DFT results

Task: estimate the r²SCAN+rVV10 with HSE06 band edges result for a film of cubic Pt(111) on cubic Li2Te(111) (remark: this method failed a lab check: a barrier's change between two metals on one substrate).
Answer: n-SBH 1.26 eV and p-SBH 1.66 eV